Simulation summary

We ran the study of doping limits (r2SCAN+rVV10, against HSE06's band edges) on ordered ZnTe₀.₈Se₀.₂ in P3m1, trigonal and found that its n-type doping limit below the CBM is -0.14 eV.
We ran r2SCAN on the (106) surface of Zr8Pd3In in P4/mmm and found that its E_surf is 1.55 J m⁻².
When Lu₁₇Al₆OsO₃₆ in P1, triclinic is calculated with r2SCAN, the bulk modulus B_0 is 178 GPa.
When Zr₂InN MAX phase is calculated with r2SCAN, for its lowest face, the surface formation energy per unit area is 1.47 J m⁻² and the Φ is 3.68 eV.